First-principles data

Q: What does r2SCAN meta-GGA give for Cu$_{15}$Au$_{4}$Ge [P4/mmm, no. 123]?
A: The Ge 4p orbital occupancy per atom is 3.4 and the occupied Ge 4p band center relative to the Fermi level is -4.36 eV.

Task: estimate the r2SCAN meta-GGA result for BaPt$_{2}$AlSn [P2$_{1}$/m, no. 11].
Answer: Sn 5s orbital occupancy per atom 1.6, occupied Sn 5s band center relative to the Fermi level -7.59 eV, Sn 5p orbital occupancy per atom 2.9 and occupied Sn 5p band center relative to the Fermi level -3.18 eV

Task: estimate the r2SCAN meta-GGA result for Ni$_{2}$Pd$_{3}$Cu$_{4}$ [C2/m, no. 12].
Answer: Ni 3d orbital occupancy per atom 8.8, occupied Ni 3d band center relative to the Fermi level -1.64 eV, Pd 4d orbital occupancy per atom 9.4, occupied Pd 4d band center relative to the Fermi level -3.07 eV, Cu 3d orbital occupancy per atom 9.8 and occupied Cu 3d band center relative to the Fermi level -2.53 eV

Task: estimate the r2SCAN meta-GGA result for TlBaIO$_{6}$ [P$\bar{3}$1c, no. 163].
Answer: I 5p orbital occupancy per atom 1.5, DOS-weighted average of E − E$_{VBM}$ over occupied I 5p states -5.62 eV, O 2p orbital occupancy per atom 5.0 and DOS-weighted average of E − E$_{VBM}$ over occupied O 2p states -2.15 eV

Task: estimate the r2SCAN+rVV10 result for La$_{3}$BiNTe [P2$_{1}$/m, no. 11].
Answer: Te 5p orbital occupancy per atom 4.4 and occupied Te 5p band center relative to the Fermi level -3.83 eV

Task: estimate the r2SCAN+U result for MnPO4·H2O [C2/c].
Answer: O 2p orbital occupancy per atom 5.0 and DOS-weighted average of E − E$_{VBM}$ over occupied O 2p states -3.49 eV

Q: What does r2SCAN+U give for YRhNpO$_{6}$ [P$\bar{3}$1c, no. 163]?
A: The Y 4d orbital occupancy per atom is 1.0, the DOS-weighted average of E − E$_{VBM}$ over occupied Y 4d states is -3.83 eV, the Rh 4d orbital occupancy per atom is 7.2, the DOS-weighted average of E − E$_{VBM}$ over occupied Rh 4d states is -2.50 eV, the Np 6d orbital occupancy per atom is 1.6 and the DOS-weighted average of E − E$_{VBM}$ over occupied Np 6d states is -4.57 eV.

Task: estimate the r2SCAN+U result for Sr$_{2}$CoRhO$_{5}$ [Cmc2$_{1}$, no. 36].
Answer: Co 3d orbital occupancy per atom 6.9, DOS-weighted average of E − E$_{VBM}$ over occupied Co 3d states -5.26 eV, Rh 4d orbital occupancy per atom 7.3, DOS-weighted average of E − E$_{VBM}$ over occupied Rh 4d states -2.37 eV, O 2p orbital occupancy per atom 5.1 and DOS-weighted average of E − E$_{VBM}$ over occupied O 2p states -3.40 eV